Computed values

Within r2SCAN, lanthanum gold germanide (La5Au2Ge2) in Cmce is found to have a mean Bader atomic volume of lanthanum of 24.7 Å³, a mean Bader atomic volume of gold of 37.0 Å³ and a mean Bader atomic volume of germanium of 31.5 Å³.